compound & symmetry & case & functional & calculated maximum gap around the Fermi energy [eV] & calculated ε(lowest unoccupied) − ε(highest occupied) [eV] \\
\hline
Mg3CdS4 & R3m & under -1.5% of biaxial strain in the (111) plane & LDA & 2.394 & 2.394 \\